Simulation summary

Q: What does PBE give for ordered Mg<sub>0.25</sub>Hg<sub>0.5</sub>Zn<sub>0.25</sub>O (Pmmm, No. 47) (pressure: 8 GPa)?
A: The density of states N(E) averaged over approximately E<sub>F</sub> ± 0.2 eV is 0.151 states/eV per atom.

Task: estimate the LDA+SOC result for B2 AlRu (Pm-3m, No. 221).
Answer: density of states N(E) averaged over approximately E<sub>F</sub> ± 0.2 eV 0.776 states/eV per atom and average v<sub>F</sub> 5.574 10⁵ m/s

Task: estimate the RPBE result for La<sub>2</sub>RuAlO<sub>6</sub> (C2/m, No. 12).
Answer: density of states N(E) averaged over approximately E<sub>F</sub> ± 0.2 eV 0.458 states/eV per atom, spin polarization P close to the Fermi level -94.39 % and maximum local spin moment 0.711 μB

Task: estimate the PBE result for IrCoSi<sub>2</sub> (Pmn2<sub>1</sub>, No. 31).
Answer: density of states N(E) averaged over approximately E<sub>F</sub> ± 0.2 eV 0.418 states/eV per atom

Q: What does GFN1-xTB (tight binding) give for ordered TiSe<sub>0.5</sub>S<sub>0.5</sub> (Imm2, No. 44)?
A: The density of states N(E) averaged over approximately E<sub>F</sub> ± 0.2 eV is 2.708 states/eV per atom and the average v<sub>F</sub> is 0.521 10⁵ m/s.

Task: estimate the PBEsol result for Sr<sub>2</sub>NbTiO<sub>6</sub> (P4/mmm, No. 123) (pressure: 4 GPa).
Answer: density of states N(E) averaged over approximately E<sub>F</sub> ± 0.2 eV 0.183 states/eV per atom

Q: What does PBEsol give for CoPt<sub>3</sub>Si<sub>4</sub> (I4mm, No. 107)?
A: The density of states N(E) averaged over approximately E<sub>F</sub> ± 0.2 eV is 0.193 states/eV per atom.

Q: What does optB88-vdW give for Zn2Ga2C3 (R3m) (on the lattice of Zn2Sn2C3)?
A: The density of states N(E) averaged over approximately E<sub>F</sub> ± 0.2 eV is 0.591 states/eV per atom.

Task: estimate the PBE result for BaSnZrNbO<sub>6</sub> (P4mm, No. 99).
Answer: density of states N(E) averaged over approximately E<sub>F</sub> ± 0.2 eV 0.296 states/eV per atom

Q: What does PBEsol give for ordered BaHg<sub>0.5</sub>Cd<sub>0.5</sub>O<sub>2</sub> (P4/mmm, No. 123) (using the Ba<sub>2</sub>HgZnO<sub>4</sub> cell parameters)?
A: The density of states N(E) averaged over approximately E<sub>F</sub> ± 0.2 eV is 0.212 states/eV per atom.

Task: estimate the PBEsol result for B2 AuMg (Pm-3m).
Answer: density of states N(E) averaged over approximately E<sub>F</sub> ± 0.2 eV 0.275 states/eV per atom, average v<sub>F</sub> 13.07 10⁵ m/s, isotropic shear modulus μ (Hill approximation) 33.56 GPa, VRH-averaged elastic modulus E 89.99 GPa, elastic constant C<sub>11</sub> 113.0 GPa and elastic constant C<sub>12</sub> 84.59 GPa

Q: What does PBEsol give for VGe<sub>3</sub> (Pm-3n, No. 223)?
A: The density of states N(E) averaged over approximately E<sub>F</sub> ± 0.2 eV is 0.574 states/eV per atom, the spin polarization P close to the Fermi level is -37.06 % and the maximum local spin moment is 1.357 μB.

Task: estimate the LDA result for CdSiAsCl (P3m1) (at 2 GPa) (remark: doubtful).
Answer: density of states N(E) averaged over approximately E<sub>F</sub> ± 0.2 eV 0.278 states/eV per atom

Q: What does LDA give for ScIn<sub>3</sub>C<sub>3</sub> (P-6m2, No. 187)?
A: The density of states N(E) averaged over approximately E<sub>F</sub> ± 0.2 eV is 0.637 states/eV per atom.

Q: What does PBE give for Nb2S3Se (P3m1)?
A: The density of states N(E) averaged over approximately E<sub>F</sub> ± 0.2 eV is 0.889 states/eV per atom.

Q: What does PBE give for RuRhCo2 (Cmmm) (-0.8% biaxial strain in the (001) plane)?
A: The density of states N(E) averaged over approximately E<sub>F</sub> ± 0.2 eV is 1.324 states/eV per atom, the average v<sub>F</sub> is 3.632 10⁵ m/s, the spin polarization P close to the Fermi level is -0.95 % and the maximum local spin moment is 0.897 μB.